{"compound": "Cs2Au2I5Br", "space_group": "#42", "method": "PET-MAD-S 1.6 (machine-learned potential)", "average volume per atom [Å^3/atom]": 40.4}
{"compound": "orthorhombic strontium stannate", "space_group": "#62", "system": "(001)-oriented surface, thickness t = 11.4 Å", "method": "r2SCAN+D3(BJ)", "remark": "doubtful: it includes the strain energy of another functional's geometry", "surface energy per unit area [J/m^2]": 1.62}